{"formula": "Cl4 F2 S1", "sg": "I-4, no. 82", "xc": "r2SCAN+D4", "magnetic moment [Bohr magnetons per atom]": 0.00}
{"formula": "lithium vanadium telluride LiVTe2", "sg": "C2/m, no. 12", "xc": "r2SCAN", "magnetic moment [Bohr magnetons per atom]": 0.51}
{"formula": "lanthanum platinum phosphide LaPtP", "sg": "I4_1md, no. 109", "xc": "r2SCAN", "magnetic moment [Bohr magnetons per atom]": 0.00}
{"formula": "cesium copper beryllium fluoride Cs2CuBeF6", "sg": "P2_1/m, no. 11", "xc": "r2SCAN", "remark": "the magnetic order is undecided", "magnetic moment [Bohr magnetons per atom]": 0.10}
{"formula": "iron cobalt boride Fe5CoB2", "sg": "C2/m, no. 12", "xc": "r2SCAN", "magnetic moment [Bohr magnetons per atom]": 1.81}
{"formula": "intermetallic DyRh4Pb", "sg": "P6_3mc, no. 186", "xc": "r2SCAN", "remark": "4f moments left out", "magnetic moment [Bohr magnetons per atom]": 0.00}
{"formula": "AsCl5", "sg": "R3m", "xc": "r2SCAN+D4", "magnetic moment [Bohr magnetons per atom]": 0.00}
{"formula": "Cl2 Hg3 O2", "sg": "P2_1/c, no. 14", "xc": "r2SCAN", "magnetic moment [Bohr magnetons per atom]": 0.00}
{"formula": "indium tungsten oxide In6WO12", "sg": "R-3, no. 148", "xc": "r2SCAN", "magnetic moment [Bohr magnetons per atom]": 0.00}
{"formula": "ScPtSn", "sg": "P-62m", "xc": "r2SCAN", "magnetic moment [Bohr magnetons per atom]": 0.00}
{"formula": "copper dichromate (CuCr2O7)", "sg": "C2/c, no. 15", "xc": "PBE", "magnetic moment [Bohr magnetons per atom]": 0.00}
{"formula": "O5 Si1 Ti2", "sg": "I4_1/amd, no. 141", "xc": "r2SCAN", "magnetic moment [Bohr magnetons per atom]": 0.00}
{"formula": "lithium barium beryllium fluoride LiBaBe3F9", "sg": "R3, no. 146", "xc": "r2SCAN", "magnetic moment [Bohr magnetons per atom]": 0.00}
{"formula": "potassium beryllium manganese sulfide K4BeMnS4", "sg": "P4_2/mmc, no. 131", "xc": "r2SCAN", "magnetic moment [Bohr magnetons per atom]": 0.00}
{"formula": "cesium mercury technetium bromide Cs2HgTcBr6", "sg": "Fm-3m, no. 225", "xc": "r2SCAN", "magnetic moment [Bohr magnetons per atom]": 0.00}
{"formula": "A15 Ta3Pt", "xc": "PBE", "magnetic moment [Bohr magnetons per atom]": 0.00}
{"formula": "RbLuSe2", "sg": "P63/mmc", "xc": "r2SCAN", "magnetic moment [Bohr magnetons per atom]": 0.00}
{"formula": "AlNbO4", "sg": "F-43m", "xc": "PBE", "magnetic moment [Bohr magnetons per atom]": 0.00}
{"formula": "lithium chromium molybdenum oxide Li3Cr2MoO6", "sg": "C2/m, no. 12", "xc": "r2SCAN", "remark": "the magnetic order is undecided", "magnetic moment [Bohr magnetons per atom]": 0.25}
{"formula": "Al1 B1 O4 Sr1", "sg": "I-4, no. 82", "xc": "r2SCAN", "magnetic moment [Bohr magnetons per atom]": 0.00}
{"formula": "As2 Li2 Si1", "sg": "I-42d, no. 122", "xc": "r2SCAN+rVV10", "magnetic moment [Bohr magnetons per atom]": 0.00}
{"formula": "intermetallic MgZr2", "sg": "I4/mmm, no. 139", "xc": "r2SCAN", "magnetic moment [Bohr magnetons per atom]": 0.00}
{"formula": "ordered HoCu2Ge1.5Si0.5", "sg": "P4mm, no. 99", "xc": "r2SCAN", "remark": "4f moments left out", "magnetic moment [Bohr magnetons per atom]": 0.00}
{"formula": "AlF3", "sg": "P213", "xc": "r2SCAN", "magnetic moment [Bohr magnetons per atom]": 0.00}
{"formula": "delafossite LuAgO2", "sg": "R-3m, no. 166", "xc": "HSE06", "magnetic moment [Bohr magnetons per atom]": 0.00}
{"formula": "lithium magnesium beryllium hydride Li2MgBeH6", "sg": "P2_1/m, no. 11", "xc": "r2SCAN", "magnetic moment [Bohr magnetons per atom]": 0.00}
{"formula": "thorium manganese aluminum germanide Th3MnAl3Ge2", "sg": "P-62m, no. 189", "xc": "PBE", "magnetic moment [Bohr magnetons per atom]": 0.00}
{"formula": "H1 Ni1 Rb1 Se2", "sg": "P2_1/m, no. 11", "xc": "r2SCAN+rVV10", "magnetic moment [Bohr magnetons per atom]": 0.00}
{"formula": "Rb2TiVBr6", "sg": "P-3m1", "xc": "r2SCAN+U+rVV10", "magnetic moment [Bohr magnetons per atom]": 0.00}
{"formula": "Cu2 Li1 P1 S4", "sg": "Pmn2_1, no. 31", "xc": "r2SCAN", "magnetic moment [Bohr magnetons per atom]": 0.00}
{"formula": "tetragonal SrCuO2", "xc": "r2SCANh", "magnetic moment [Bohr magnetons per atom]": 0.00}
{"formula": "RbBePO4", "sg": "Pna21", "xc": "r2SCAN", "magnetic moment [Bohr magnetons per atom]": 0.00}